BaTi4Te8 (No. 166) | r2SCAN+rVV10 | magnitude of ms(Ti) with SOC 0.56 μB | total spin magnetic moment with spin-orbit coupling 2.17 μB per formula unit
AlNSeBr3 (P21/c) | r2SCAN+rVV10 | N–Se nearest-neighbor distance 1.81 angstrom | Al–N nearest-neighbor distance 1.90 angstrom | Al–Br nearest-neighbor distance 2.27 angstrom